Calculated properties

compound, symmetry, case, method, remark, surface formation energy [J m-2], experiment
Co2NiSi6(100), "I4/mmm, #139", 3.8 Å slab, PBEsol, doubtful: it includes the strain energy of another functional's geometry, 1.8, -
C54 TiSi2(010), -, 10.2 Å slab, PET-MAD-S 1.6 (machine-learned potential), -, 2.0, -
B2 NiAl(110), -, 10.1 Å slab, PET-OMat-S (machine-learned potential), -, 1.6, -
Co2HfSi2, I4/mmm, "(100) surface, 7.5 Å film", MACE-MPA-0 (machine-learned potential), -, 2.4, -
ZnSiPAs, R3m, "(11-20) surface, 3.9 Å film", PBE, -, 0.4, -
PbSn, R-3m, "(11-20) surface, 6.8 Å film", MACE-MPA-0 (machine-learned potential), -, 0.2, -
L12 NbRu3(111), "Pm-3m, #221", 9.0 Å slab, PBE, -, 2.2, -
nantokite (CuCl), -, "(110) surface, 5.6 Å slab", PET-OMat-S (machine-learned potential), -, 0.0, -
CdHgZnSe3(11-20), "P3m1, #156", 8.6 Å slab, Stillinger-Weber (force field), -, 0.7, -
TiTaNbC3, I4mm, "(110) surface, 6.6 Å film", PBEsol, -, 1.7, -
ordered Zr0.5Ti0.5Si2(010), "Pmmn, #59", 5.4 Å slab, PET-MAD-S 1.6 (machine-learned potential), -, 1.8, -
trigonal BaSi2(11-20), "P-3m1, #164", 6.1 Å slab, PBEsol, -, 0.7, -
Ti3Cu2Al(010), "Pmmn, #59", 16.7 Å slab, PET-OMat-S (machine-learned potential), -, 1.9, -
CdSiN2(11-20), "R3m, #160", 9.5 Å slab, MACE-MPA-0+D3(BJ) (machine-learned potential), -, 0.7, -
InAl2P3(010), "Imm2, #44", 11.9 Å slab, r2SCAN, doubtful: it includes the strain energy of another functional's geometry, 1.0, -
ordered GaP0.4As0.6(100), "Imm2, #44", 7.9 Å slab, rSCAN, doubtful: it includes the strain energy of another functional's geometry, 0.8, -
NiAl2(001), "Immm, #71", 12.0 Å slab, r2SCAN, doubtful: it includes the strain energy of another functional's geometry, 1.8, -
corundum-type In2O3(0001), "R-3c, #167", 7.3 Å slab, AM05, doubtful: it includes the strain energy of another functional's geometry, 1.1, -
orthorhombic LaBO3(010), -, 7.6 Å slab, SevenNet-l3i5 (machine-learned potential), -, 1.1, -
Au3AgIn(11-20), "P3m1, #156", 9.2 Å slab, PET-OMAD-S (machine-learned potential), -, 0.8, -
epsilon-TiH2, I4/mmm, "(101) surface, 12.7 Å film", PET-MAD-S 1.6 (machine-learned potential), -, 1.1, -
ordered GaP0.5As0.5(11-20), "P3m1, #156", 3.9 Å slab, PET-MAD-S 1.6 (machine-learned potential), -, 0.6, -
ordered W0.5Mo0.5(100), "Cmmm, #65", 9.5 Å slab, PBE, -, 3.6, -
MgCdZnO3(010), "Cm, #8", 10.0 Å slab, PBE, doubtful: it includes the strain energy of another functional's geometry, 0.9, -
rutile SnO2, P42/mnm, "(001) surface, 4.8 Å film", PBEsol, -, 2.1, -
Ga3AlN2P2, Cm, "(010) surface, 3.5 Å film", LDA, doubtful: it includes the strain energy of another functional's geometry, 0.8, -
ThCr2Si2-type BaRu2As2, I4/mmm, "(101) surface, 11.9 Å film", PBEsol, doubtful: it includes the strain energy of another functional's geometry, 1.4, -
VCoSi, Pnma, "(010) surface, 3.6 Å film", PBE, -, 2.5, -
ordered TiSe0.5S0.5(100), "Imm2, #44", 9.9 Å slab, rev-vdW-DF2, doubtful: it includes the strain energy of another functional's geometry, 1.7, -
Ni2InSb(100), "Pmn21, #31", 5.7 Å slab, PBEsol, -, 1.3, -
CuPt-ordered InAlP2, R3m, "(11-20) surface, 6.0 Å film", PBEsol, -, 0.8, -
ZnTe, P6422, "(10-10) surface, 9.9 Å film", MACE-MPA-0 (machine-learned potential), -, 0.2, "ZnTe (F-43m): surface energy 0.56 J/m² ((110) face, fracture energy, fracture experiments)"